DFT results

GGA-PBEsol gives ZnAgScPr (P4mm, No. 99) a formation energy of -0.25 eV/atom.
GGA-PBEsol gives Zn2CdMgO4 (Pm, No. 6) a formation energy of -1.66 eV/atom.